First-principles data

CrRb3H6 (#225) | N12 (remark: without LO-TO splitting) | highest Γ-point phonon frequency 1612 1/cm
VAl4 (I4/m) | PBEsol (remark: without LO-TO splitting) | highest Γ-point phonon frequency 361 1/cm
CdZn7Pt (#42) | PBEsol (remark: without LO-TO splitting) | highest Γ-point phonon frequency 188 1/cm
AgF2H (#166) | PBEsol (remark: without LO-TO splitting) | highest Γ-point phonon frequency 1578 1/cm
ordered Cd0.5Hg0.5S0.5Se0.5 (#156) | PBEsol (remark: without LO-TO splitting) | highest Γ-point phonon frequency 256 1/cm
Al4Ba (#139), (001) biaxial strain, ε = +1.5% | vdW-DF-C09 (remark: without LO-TO splitting) | highest Γ-point phonon frequency 344 1/cm
ordered Hg0.25Zn0.75S0.75Se0.25 (#156) | Stillinger-Weber (force field) (remark: without LO-TO splitting) | highest Γ-point phonon frequency 457 1/cm
nickel trialuminide (#47), (001) biaxial strain, ε = +1.6% | PET-OMAD-S (machine-learned potential) (remark: without LO-TO splitting) | highest Γ-point phonon frequency 440 1/cm
ordered AlP0.75As0.25 (#160) | r2SCAN (remark: without LO-TO splitting) | highest Γ-point phonon frequency 465 1/cm
ordered Al2Si1.5Ge0.5O7 (#166) | rigid-ion Morse (force field) (remark: without LO-TO splitting) | highest Γ-point phonon frequency 1143 1/cm
TlLiGeF6 (#216) | PBEsol (remark: without LO-TO splitting) | highest Γ-point phonon frequency 571 1/cm
MoHgBa2O6 (#225) | vdW-DF3-opt1 (remark: without LO-TO splitting) | highest Γ-point phonon frequency 795 1/cm
Pb4H6Cl10Si4 (#2), at 3 GPa | rVV10 (remark: without LO-TO splitting) | highest Γ-point phonon frequency 1746 1/cm
SnAsSe2 (#11) | SevenNet-l3i5 (machine-learned potential) (remark: without LO-TO splitting) | highest Γ-point phonon frequency 249 1/cm
Cs4KCuO2S (P4/mmm) | PBEsol (remark: without LO-TO splitting) | highest Γ-point phonon frequency 626 1/cm
CoMnN2 (#122) | PET-OMat-S (machine-learned potential) (remark: without LO-TO splitting) | highest Γ-point phonon frequency 605 1/cm